Calculated properties

Compound; Case; Functional; Remark; Result
Rh_2 on bare Si(100)-p(2×2) featuring buckled surface dimers, no passivation; lowest-energy structure found, surface reactions included; rev-vdW-DF2; "the same calculation in r2SCAN+rVV10 missed its lab check; an atom lies within the surface; the lowest form lies wholly beneath the top layer; it reacts with the surface, and a lower structure may well be missing"; "binding energy per atom against isolated adatoms (positive if bound) 0.48 eV; energy per atom relative to the bulk metal 0.06 eV"
supported Sb_4 cluster on Ru(0001) with a quarter-monolayer (2×2) adlayer of hcp-site O; minimum-energy configuration found, non-reacted with the surface; PBEsol; the same calculation in r2SCAN+rVV10 missed its lab check; "binding energy per atom against isolated adatoms (positive if bound) -0.23 eV; energy to detach one atom as an isolated adatom -0.85 eV; binding energy per atom against free atoms (positive if bound) 4.16 eV"
Ir_3 on hydroxylated monoclinic HfO2(-111) (2.3 terminal, 2.3 bridging OH per nm²); lowest-energy structure found, surface reactions included; rev-vdW-DF2; "the same calculation in r2SCAN+rVV10 missed its lab check; it reacts with the surface, and a lower structure may well be missing"; binding energy per atom against isolated adatoms (positive if bound) 0.83 eV
a 6-atom In cluster on bare Ge(100), with buckled dimers (p(2×2)); lowest form found, unreacted with the surface; HSE06+D3(BJ)//r²SCAN+rVV10; "the same calculation in r2SCAN+rVV10 missed its lab check; the flat form isn't level"; "binding energy per atom against isolated adatoms (positive if bound) 0.43 eV; binding energy per atom against free atoms (positive if bound) 2.86 eV; energy to split into adsorbed clusters of 4 and 2 atoms 0.46 eV"